First-principles data

When the reaction MoOF4 → MoOF3* + F* at a full inhibitor layer of (dimethylamino)trimethylsilane (bound by SiMe3(NMe2) → SiC5H14N* + ½ H2; 2.0 per nm²) on bare Mo(110) (1.54 nm² cell, gas at 10 Pa) is calculated with transition-state theory on r²SCAN+rVV10 (remark: not checked against measurements; the inhibitors move aside, over an unknown barrier; with estimated vibrations), the Arrhenius E_a of the reaction from the adsorbed state at 400 °C is 0.19 eV, the log10(ν / s⁻¹) of the reaction out of the adsorbed state at 400 °C is 13.2, the base-10 logarithm of the unimolecular rate constant from the adsorbed state in s⁻¹ at 400 °C is 11.8, the common logarithm of the rate coefficient for the reverse process (per second) at 400 °C is 11.6 and the log10 of the forward rate per site in s⁻¹ at 400 °C, ignoring the reverse reaction is 4.2. When the reaction Ru(cymene)(chd) → C16H21Ru* + H* (by C-H scission; Ru(cymene)(chd) = (1,3-cyclohexadiene)(p-cymene)ruthenium) at a full inhibitor layer of aniline (bound by aniline → C6H6N* + ½ H2; 1.9 per nm²), less one molecule per cell, on clean Ru(0001) (1.57 nm² cell, gas at 10 Pa) is calculated with transition-state theory on r²SCAN+rVV10 (remark: not checked against measurements; a higher saddle may lie on the way; crowded by its periodic images; with estimated vibrations), the Arrhenius E_a of the reaction from the adsorbed state at 250 °C is 0.42 eV, the log10(ν / s⁻¹) of the reaction out of the adsorbed state at 250 °C is 13.1 and the base-10 logarithm of the unimolecular rate constant from the adsorbed state in s⁻¹ at 250 °C is 9.1. When the reaction O-H* + AlMe3 → O-AlMe2* + CH4 (AlMe3 = trimethylaluminium) on TiN(111) terminated by a full O overlayer where the next N plane would sit, with one H per three O (0.93 nm² cell, gas at 10 Pa) is calculated with transition-state theory on optB88-vdW//r²SCAN+rVV10 (remark: r2SCAN+rVV10 missed its lab check on sticking probabilities), the Arrhenius E_a of the reaction from the adsorbed state at 250 °C is 0.10 eV, the base-10 logarithm of the unimolecular rate constant from the adsorbed state in s⁻¹ at 250 °C is 12.0, the common logarithm of the rate coefficient for the reverse process (per second) at 250 °C is 4.1 and the log10 of the fraction of impinging molecules that react at 250 °C is 0.0. We ran transition-state theory on rev-vdW-DF2//r²SCAN+rVV10 on the reaction Hf(OtBu)4 → C16H35HfO4* + H* (by C-H scission; Hf(OtBu)4 = tetrakis(tert-butoxo)hafnium) at a full inhibitor layer of butanethiol (bound by BuSH → C4H9* + S* + ½ H2; 2.7 per nm²), less one molecule per cell, on clean W(110) (1.48 nm² cell, gas at 10 Pa) (remark: not checked against measurements; with estimated vibrations) and found that its Arrhenius E_a of the reaction from the adsorbed state at 250 °C is 0.55 eV, its base-10 logarithm of the unimolecular rate constant from the adsorbed state in s⁻¹ at 250 °C is 4.5, its common logarithm of the rate coefficient for the reverse process (per second) at 250 °C is 4.0 and its log10 of the fraction of impinging molecules that react at 250 °C is -7.5. When the reaction Hacac → acac* + H* (by O-H scission, opening one of the surface's Si-O bonds; Hacac = acetylacetone (enol)) on amorphous SiO2 with 4.1 OH/nm² (1.45 nm² cell, gas at 10 Pa) is calculated with transition-state theory on rev-vdW-DF2//r²SCAN+rVV10 (remark: this method missed its lab check on sticking probabilities; one patch of a glass that a learned potential made; the slab has a lower form; with estimated vibrations), the Arrhenius E_a of the reaction from the adsorbed state at 250 °C is 1.34 eV, the base-10 logarithm of the unimolecular rate constant from the adsorbed state in s⁻¹ at 250 °C is -0.9, the common logarithm of the rate coefficient for the reverse process (per second) at 250 °C is 3.4 and the log10 of the forward rate per site in s⁻¹ at 250 °C, ignoring the reverse reaction is -5.3. When the reaction O-H* + WF6 → O-WF5* + HF on amorphous Al2O3 with 7.2 OH/nm² (1.11 nm² cell, gas at 10 Pa) is calculated with transition-state theory on r²SCAN+rVV10 (remark: this method missed its lab check on sticking probabilities; a higher saddle may lie on the way; includes a surface proton's move; one patch of a glass that a learned potential made; other bonds change too; the slab has a lower form), the Arrhenius E_a of the reaction from the adsorbed state at 250 °C is 1.20 eV, the log10(ν / s⁻¹) of the reaction out of the adsorbed state at 250 °C is 13.9 and the base-10 logarithm of the unimolecular rate constant from the adsorbed state in s⁻¹ at 250 °C is 2.4. When the reaction O-H* + Hf(NMe2)4 → O-Hf(NMe2)3* + HNMe2 (Hf(NMe2)4 = tetrakis(dimethylamido)hafnium) on amorphous HfO2 with 6.7 OH/nm² (1.19 nm² cell, gas at 10 Pa) is calculated with transition-state theory on HSE06-D3(BJ)//r²SCAN+rVV10 (remark: r2SCAN+rVV10 missed its lab check on sticking probabilities; a lower path may exist; includes a rearrangement of the surface; one patch of a glass that a learned potential made; with estimated vibrations), the Arrhenius E_a of the reaction from the adsorbed state at 250 °C is 0.14 eV and the base-10 logarithm of the unimolecular rate constant from the adsorbed state in s⁻¹ at 250 °C is 10.6. We ran transition-state theory on optB88-vdW//r²SCAN+rVV10 on the reaction Mo(C6H6)* + H2 → MoH(C6H6·H)* on amorphous Si3N4 with 4.3 NH2 and 4.3 NH per nm², carrying the product of Mo(C6H6)2 → Mo(C6H6)* + C6H6 (1.16 nm² cell, gas at 10 Pa) (remark: not checked against measurements; a lower path may exist; includes a rearrangement of the surface; its edge-sharing tetrahedra may be unusually reactive; one patch of a glass that a learned potential made; the adsorbed molecule has a nearly broken bond; the precursor's own reaction is doubtful; the slab has a lower form; with estimated vibrations) and found that its Arrhenius E_a of the reaction from the adsorbed state at 250 °C is 0.87 eV, its base-10 logarithm of the unimolecular rate constant from the adsorbed state in s⁻¹ at 250 °C is 4.3 and its log10 of the forward rate per site in s⁻¹ at 250 °C, ignoring the reverse reaction is -5.7. We ran transition-state theory on r²SCAN+rVV10 on the reaction Ru(EtCp)2 → C14H17Ru* + H* (by C-H scission; Ru(EtCp)2 = bis(ethylcyclopentadienyl)ruthenium) at a full inhibitor layer of butylamine (bound by BuNH2 → C4H10N* + ½ H2; 6.1 per nm²) on clean Cu(111) (1.48 nm² cell, gas at 10 Pa) (remark: not checked against measurements; a surface atom is drawn up, over an unknown barrier; an inhibitor lifts off the surface, over an unknown barrier; from a constrained structure, not a true saddle; includes a rearrangement of the surface; with estimated vibrations) and found that its Arrhenius E_a of the reaction from the adsorbed state at 250 °C is 3.16 eV, its log10(ν / s⁻¹) of the reaction out of the adsorbed state at 250 °C is 13.9, its base-10 logarithm of the unimolecular rate constant from the adsorbed state in s⁻¹ at 250 °C is -16.5 and its log10 of the fraction of impinging molecules that react at 250 °C is -31.9. We ran transition-state theory on rev-vdW-DF2//r²SCAN+rVV10 on the reaction Hf(NO3)4 → Hf(NO3)3* + NO3* on hydroxylated m-ZrO2(-111) with 4.5 × 10¹⁴ bridging OH/cm² (1.33 nm² cell, gas at 10 Pa) (remark: this method missed its lab check on sticking probabilities; a higher saddle may lie on the way; includes a rearrangement of the surface; the adsorbed molecule has a nearly broken bond) and found that its Arrhenius E_a of the reaction from the adsorbed state at 250 °C is 0.75 eV, its base-10 logarithm of the unimolecular rate constant from the adsorbed state in s⁻¹ at 250 °C is 6.6 and its log10 of the forward rate per site in s⁻¹ at 250 °C, ignoring the reverse reaction is 4.0. When the reaction MoCl5 → MoCl4* + Cl* on clean Rh(111) (0.99 nm² cell, gas at 10 Pa) is calculated with transition-state theory on optB88-vdW//r²SCAN+rVV10 (remark: r2SCAN+rVV10 missed its lab check on sticking probabilities; its electronic state is in doubt; r2SCAN+rVV10's magnetism here may be an artefact), the Arrhenius E_a of the reaction from the adsorbed state at 250 °C is 0.15 eV, the base-10 logarithm of the unimolecular rate constant from the adsorbed state in s⁻¹ at 250 °C is 11.3, the common logarithm of the rate coefficient for the reverse process (per second) at 250 °C is 8.7 and the log10 of the forward rate per site in s⁻¹ at 250 °C, ignoring the reverse reaction is 4.1. When the reaction O-H* + HfCl4 → O-HfCl3* + HCl at a full inhibitor layer of aniline (bound by aniline + OH* → C6H6N* + H2O; 2.7 per nm²), less one molecule per cell, on amorphous TiO2 with 4.1 OH/nm² (1.46 nm² cell, gas at 10 Pa) is calculated with transition-state theory on HSE06-D3(BJ)//r²SCAN+rVV10 (remark: not checked against measurements; one patch of a glass that a learned potential made; with estimated vibrations), the Arrhenius E_a of the reaction from the adsorbed state at 250 °C is 0.98 eV, the base-10 logarithm of the unimolecular rate constant from the adsorbed state in s⁻¹ at 250 °C is 3.7, the common logarithm of the rate coefficient for the reverse process (per second) at 250 °C is 12.5, the Arrhenius activation energy for desorption of the gaseous product at 250 °C is 0.34 eV, the log10[k_des(product) (s⁻¹)] at 250 °C is 12.6 and the log10 of the fraction of impinging molecules that react at 250 °C is 0.0.